{"formula": "monoclinic CdZnK2O3", "sg": "P21", "xc": "PBE+D3(BJ)", "calculated bandgap energy [eV]": 1.02}
{"formula": "trigonal IrAsI", "sg": "P3m1", "case": "two-dimensional crystal, 2-layer", "xc": "DFT (PBE)", "calculated bandgap energy [eV]": 0.00}
{"formula": "Rb3PtO2", "sg": "P42/mnm", "xc": "DFT (PBE)", "remark": "without LO-TO splitting", "maximum zone-center phonon frequency (no LO-TO splitting) [cm-1]": 649}
{"formula": "monoclinic Al3Ga2InAs5P", "sg": "Cm", "xc": "r2SCAN meta-GGA", "m_e* [m_e]": 0.11}
{"formula": "SnSe2", "case": "Br atom occupying a Se lattice site in a sheet, 12.5% Br-doped", "xc": "DFT (PBE)", "thickness d from the bottommost to the topmost atom [Å]": 3.461, "average nearest-neighbor distance at the 3-coordinate dopant site [Å]": 2.967, "ΔA_atom/A_atom [%]": 1.867}
{"formula": "WC-type MoN", "case": "(11-20) facet, 7.2 Å thick film", "xc": "DFT (PBE)", "density of states within about 0.2 eV of the Fermi energy [states/eV per atom]": 0.673}
{"formula": "cubic Ga3Ti", "sg": "Pm-3m", "case": "neutral Ga-on-Ti antisite defect, 32-atom host supercell", "xc": "rVV10", "density of states within about 0.4 eV of the Fermi energy [states/eV per atom]": 0.488}
{"formula": "trigonal GaCuSSe", "sg": "P3m1", "case": "(11-20) facet, 3.9 Å thick film", "xc": "DFT (PBE)", "VBM depth below vacuum [eV]": 5.35}
{"formula": "monoclinic BiSbSeTe2", "sg": "P2/m", "case": "two-dimensional crystal, 2-layer", "xc": "optB88-vdW", "cleavage energy E_cl [J/m^2]": 0.36}
{"formula": "trigonal Al2Ga2N3P", "sg": "P3m1", "case": "(11-20) facet, 5.0 Å thick film", "xc": "DFT (PBE)", "VBM depth below vacuum [eV]": 5.19}
{"formula": "trigonal Cr2NCl", "sg": "P3m1", "case": "(11-20) facet, 9.4 Å thick film", "xc": "DFT (PBE)", "remark": "doubtful", "density of states within about 0.2 eV of the Fermi energy [states/eV per atom]": 0.752}
{"formula": "AlCaSi", "case": "(11-20)-oriented film, slab thickness of about 10 Å, surface indexed in the ordered cell", "xc": "DFT (PBE)", "length of lattice vector a [Å]": 4.377, "cell parameter along the b axis [Å]": 7.298, "average nearest-neighbour interatomic distance [Å]": 2.696, "thickness d from the bottommost to the topmost atom [Å]": 8.844}
{"formula": "trigonal Ga4TeSe2S", "sg": "P3m1", "xc": "PBEsol+D3(BJ)", "calculated largest spacing between adjacent energy levels near the Fermi level [eV]": 0.455, "calculated electronic gap between occupied and empty levels [eV]": 0.455}
{"formula": "orthorhombic ordered Hf0.5Ti0.5S2", "sg": "Cmmm", "case": "(010) facet, 8.4 Å thick film", "xc": "PET-MAD-S 1.6 (machine-learned potential)", "surface formation energy [J/m^2]": 0.21}
{"formula": "rhombohedral graphite (C)", "xc": "DFT-LDA", "calculated electronic gap between occupied and empty levels [eV]": 0.000}
{"formula": "monoclinic HgPBr", "sg": "Cm", "case": "two-dimensional crystal, 2-layer", "xc": "PBE+D3(BJ)", "cleavage energy E_cl [J/m^2]": 0.44}